## Co$_{9}$B$_{2}$Ge$_{4}$ (I$\bar{4}$2m, #121), +3% uniaxial strain along [001]
DFT (r2SCAN) results
magnetization M: 0.48 μ_B/atom

## Mn4S3Se (P3m1), on the lattice of Cd4S3Se
DFT-PBEsol results
magnetization M: 2.50 μ_B/atom

## FeSnAl (I4mm, #107), on the lattice of FeGaAl
MGGAC results
magnetization M: 0.33 μ_B/atom

## SmIrAl$_{6}$ (P4/mmm, #123)
WC results
remark: not the ground state
magnetization M: 0.72 μ_B/atom